r2SCAN+rVV10 gives (001)-oriented polar orthorhombic Hf0.5Zr0.5O2 (space group Pca2_1) between short-circuited (110)-oriented molybdenum electrodes (8 cation planes thick, ordered alloy, bcc Mo strained to fit the film, single domain, polarization counted from cubic fluorite, with Ge in place of all the outermost cations at its top interface, polarized toward the top interface, planes counted from the interface that the polarization points away from) (remark: not checked against measurements; an interface reacted) a LDOS at E_F (cation plane 7) of 0.016 per eV per cation and a LDOS at E_F (cation plane 8) of 0.080 per eV per cation.
HSE06 gives a K-for-C substitution in Si2CN4 (silicon carbodiimide nitride) [Aea2] (remark: this charge state isn't settled) a r_min(K–N), charge state q = -1 of 2.50 Å, a potassium displacement from the lattice site in the -1 charge state of 2.41 Å, a r_min(K–N), charge state q = -2 of 2.56 Å and a potassium displacement from the lattice site in the -2 charge state of 1.55 Å.
TASK predicts that extra O atom at an interstitial site near the amorphous HfO2/amorphous InGaZn4O7 interface (z = 0.5 Å into a-InGaZn4O7 (z = 0 at interface 1), nearest bonded atoms 2 O at q = +2, 2 Hf and 1 Zn at q = -2) (remark: one site in one model; a metastable level in HSE06; the glass itself may hold the carrier; the defect moves or rebonds away from this site; the same calculation in HSE06 missed its lab check) has a 0/-1 CTL referenced to the VBM of amorphous InGaZn4O7 of 0.93 eV.
optB88-vdW//rev-vdW-DF2 predicts that the reaction Ti(N(CH3)2)2Cl2* → Ti(CH3NCH2)(N(CH3)2)Cl2* + H* on Al-terminated Al3Ti(110) precovered with 5.0 C2H5 per nm² (slab cell with a surface area of 1.4 nm²) (remark: the same calculation in rev-vdW-DF2 missed its lab check on clean surfaces' barriers; the barrier may be too high, as the path starts above the reactants' lowest state; the program warned about an electronic state; the layer rearranges into a higher form than its reference, and a lower one may exist) has an intrinsic activation energy of the surface step, from the adsorbed reactant of 2.19 eV and a transition-state energy referenced to the vapour-phase reactant of 1.45 eV.
r2SCAN+rVV10 gives a neutral P atom on Sb's site in bare AlSb(110) (in-plane supercell area 1.61 nm²) a mean bond distance from P in the top atomic layer to neighbouring host atoms of 2.35 Å, a mean P–host bond length with P one atomic layer below the topmost layer of 2.42 Å, a bond length averaged over all bonds from a third-atomic-layer P atom to the host lattice of 2.45 Å, a mean host–P bond length, layer 4 of 2.44 Å and a mean bond length ⟨d(P–host)⟩ for P at a site in the 6th atomic layer of 2.44 Å.
rev-vdW-DF2 predicts that an ordered monolayer of the thiol C10H5F17S (R-SH → RS* + ½ H2, R = 1H,1H,2H,2H-perfluorodecyl) on bare θ-TaN(0001), ending in Ta (remark: this kind of calculation missed its lab check) has a packing density with the lowest energy per molecule among 2.69, 3.36 and 3.84 of 2.69 molecules/nm².
ωB97M-V//ωB97X-D3(BJ) predicts that the gas-phase ligand exchange ScH2Cl + AlH3 → ScH3 + AlH2Cl (remark: not checked against measurements) has a reaction enthalpy ΔH_r (298 K) of 64.7 kJ mol⁻¹, a reaction free energy ΔG at 100 °C and 1 bar of 65.2 kJ mol⁻¹, a reaction free energy ΔG at 200 °C and 1 bar of 65.3 kJ mol⁻¹, a reaction free energy ΔG at 300 °C and 1 bar of 65.3 kJ mol⁻¹ and a reaction free energy ΔG at 400 °C and 1 bar of 65.4 kJ mol⁻¹.
PBEsol with a finer k-mesh on r2SCAN+rVV10 geometries predicts that a CoAl(001)/PbZr0.5Ti0.5O3(001)/CoAl(001) capacitor (P4mm film, Co-terminated electrodes) under short-circuit boundary conditions (16 cation planes thick, ending in (Zr,Ti)O2 below and PbO above, ordered alloy, CsCl-type CoAl strained to fit the film, abrupt single-domain model, polarized toward the top interface) (remark: the same calculation in HSE06 missed its lab check; sensitive to spin) has an electron SBH at the interface on the tail side of the polarization vector of 1.15 eV, an n-type Schottky barrier with polarisation pointing towards the interface of 0.32 eV, an E_F − E_V at the interface that the polarisation points away from of 1.26 eV and an E_F − E_V at the interface that the polarisation points towards of 2.09 eV.
PBEsol ΔSCF on r2SCAN geometries gives an added O atom (bonded to 4 Ti at 1.90 to 2.01 Å; 2.6 Å into the electrode from the electrode's outer plane that the polarization points towards) at interstitial O (2.6 Å into the electrode from the electrode's outer plane that the polarization points towards) in a stack of orthorhombic Hf0.5Zr0.5O2 between TiN(111) electrodes (remark: atoms' shifts narrowly missed their lab check; one small model of the interface; a lower structure may be missing; the stack's own moments are left out) an O 1s CEBE (zero at E_F, scale calibrated to one measured line) of 530.54 eV.
LAK on r2SCAN geometries predicts that a Zn atom (bonded to 4 O; 3.09 Å from the defect) at interstitial H (charge -1; as H on metal; nearest metals Zn at 1.7 Å, Zn at 1.9 Å, Zn at 2.0 Å, Zn at 3.1 Å and Zn at 3.4 Å) in amorphous In-Ga-Zn-O (In:Ga:Zn = 1:3:6) (remark: such values missed their lab check; a learned potential made the glass; usually not the lowest form at this charge; includes a lasting rearrangement of the glass) has a C_Q (e²qQ/h) of ⁶⁷Zn of -22.4 MHz.
binary-encounter-Bethe (BEB) theory on G0W0 levels//ωB97X-D3(BJ) gives gaseous SbH2(OMe) (name: dihydrido(methoxo)antimony) (remark: this method missed its lab check) a maximum total ionisation cross section by electron impact of 10.3 Å².
HSE06 predicts that lanthanum on hafnium's site in a stack of monoclinic HfO2(010) sandwiched between TiN(001) electrodes with 7.5 more oxygen atoms per nm² (interface 1, m-HfO2 side, 8.5 Å from the electrode's surface plane, site bonded to 7 O, 9.4×10¹³ /cm²) (remark: one site in one model) has a defect charge state q at the Fermi level of the electrode of -1 e, an electron transfer to the electrode from the defect (QTAIM/Bader), number of electrons of -0.37, a shortest bond length of the La atom, to O of 2.230 Å and a QTAIM atomic charge of La of 2.18 e.
HSE06 gives Re on Zn's site in Zn4SeS3 [P-43m] (an ordered alloy) a r_min(Re–S), charge state q = +3 of 2.23 Å, a rhenium displacement from the lattice site in the +3 charge state of 0.02 Å, a r_min(Re–S), charge state q = +2 of 2.25 Å, a rhenium displacement from the lattice site in the +2 charge state of 0.04 Å, a r_min(Re–S), charge state q = +1 of 2.28 Å and a rhenium displacement from the lattice site in the +1 charge state of 0.02 Å.
r2SCAN+rVV10//rev-vdW-DF2 predicts that NH2* on Si/Ti-terminated Ti5Si3(0001) (slab cell with a surface area of 1.44 nm²) (remark: not checked against measurements; the surface itself rearranges; run without spin, with rev-vdW-DF2's change with spin added) has an integral formation energy per adsorbate at 14.6 nm⁻², NH3(g)/H2(g) references of -0.30 eV.
optB88-vdW//rev-vdW-DF2 predicts that the reaction 3 Ni(s) + O3(g) → 3 NiO(s) (remark: not checked against measurements) has an E_elec(products) − E_elec(reactants) of -6.46 eV, a free energy change of the reaction at 200 °C, 1 bar of each gas of -5.53 eV, a free energy change of the reaction at 300 °C, 1 bar of each gas of -5.34 eV and a free energy change of the reaction at 400 °C, 1 bar of each gas of -5.16 eV.
HSE06 ΔSCF predicts that an Al atom (bonded to 5 O at 1.81 to 1.98 Å; 2.3 Å from the defect's centre; 2.2 Å into the amorphous Al2O3 from the interface at the Ga face (0001) of GaN) at an O vacancy (charge +2; 1.1 Å into the amorphous Al2O3 from the interface at the Ga face (0001) of GaN) in a stack of Al2O3 film on the GaN(0001) substrate (remark: atoms' shifts narrowly missed their lab check; one small model of the interface; the glass has partly ordered; includes a wider rearrangement of the stack; the frozen core made Al's shifts 12% off in test molecules) has an Al 2p chemical shift from the average binding energy in the bulk-like region of the amorphous Al2O3 in the absence of the defect of 0.72 eV.
HSE06-D3(BJ)//r2SCAN+rVV10 gives the etch step (*Ge)GeCl3 + HCl(g) → *GeH + GeCl4(g) (HCl breaking the last Ge-Ge back bond; once the site has reacted with 2 Cl2) on Cl-terminated Si0.5Ge0.5(100)-(2×1) with one Cl per dimer atom (before its 2.57 Å bond breaks, the reacting Ge has bonded neighbors Cl at 2.17, 2.17, 2.18 Å and Ge at 2.57 Å, simulation cell area 1.22 nm²) (remark: not checked against measurements; includes the strain of a crowded layer; one random arrangement of the alloy) an adsorption energy E_ads before reaction (negative = exothermic) of -0.22 eV.
PBEsol with a finer k-mesh on r2SCAN+rVV10 geometries gives an orthorhombic (Pca2_1) Hf0.5Zr0.5O2(001) ferroelectric capacitor with N-terminated MoN(0001) electrodes at zero bias (8 cation layers thick, ordered alloy, NiAs-type MoN strained to match the film, abrupt interfaces, single domain, polarization relative to cubic fluorite) (remark: the same calculation in HSE06 missed its lab check; the electrode is strained by up to 8.1%; an electrode reconstructed) an E_F − E_V at the interface that the polarisation points towards of 1.14 eV.
r2SCAN gives oxygen vacancy near the HfO2/GaAs(110) interface (2.0 Å deep in a-HfO2 from interface 1 (top (110) surface of GaAs), 3-fold Hf-coordinated site) (remark: one site in one model; shallow levels aren't counted; a lower structure may be missing) a lowest-energy charge state with the Fermi level at the GaAs valence band edge of 2 e and a stable charge state for the Fermi level at the GaAs conduction band minimum of 0.00 e.
ωB97X-D3(BJ) predicts that the reactant complex of the gas-phase reaction MoOF4 + Si(OSiH3)3 → MoF4 + Si(O)(OSiH3)3 (doublet; second reactant: a molecular model of an E′ centre, which is a threefold Si with an unpaired electron; surface modeled: silica) has a Mo–O separation for the bond that undergoes scission in the reaction of 1.63 Å, a Mayer bond order of the Mo–O bond broken in the reaction of 2.11, a silicon–oxygen distance for the bond that the reaction forms of 4.08 Å and a Mayer bond index of the Si-O bond that the reaction creates of 0.00.
r2SCAN on HSE06 geometries predicts that an Ag-for-Zn substitution next to a Ga-for-Zn substitution in B4 zinc(II) oxide (charge state +1, total spin 1/2, approximate point group C1) has a spin population summed over all Ag atoms of 0.37 electrons, a spin population summed over all Ga atoms of 0.00 electrons, a spin population summed over all O atoms of 0.58 electrons and a spin population summed over all Zn atoms of 0.05 electrons.
rev-vdW-DF2 predicts that the elementary step RhH(CO)4* + * → Rh(CO)4* + H* on Rh(111) (remark: this method puts whole depositions too far uphill; a bond is so stretched that an adsorbate may be little more than its pieces; a ligand is bound by another atom than usual) has a ΔE_rxn (species adsorbed separately) of -0.87 eV.
rev-vdW-DF2 predicts that Ru(cymene)(chd) adsorbed on Ru(0001) precovered with 7.5 O per nm² (1.59 nm² cell, chd: 1,3-cyclohexadiene, cymene: p-cymene) (remark: this method missed its lab check on clean surfaces; includes a transfer of charge that depends on the cell, and is probably overstated) has an E_ad (negative = bound) of -1.25 eV.
r2SCAN+rVV10 gives a loss peak (mostly the O-H stretch of weakly hydrogen-bonded OH bonded to Al) in the infrared difference spectrum (after less before, reacting groups only, field normal to the surface, 20 cm-1 line width) of the step O-H* + SiMe3(NMe2) → O-SiMe3* + HNMe2 on AlN(10-10), with one OH on each top Al and one H on each top N (0.9 nm² cell) (remark: the product may have lower forms) a harmonic frequency ω of 3751 1/cm.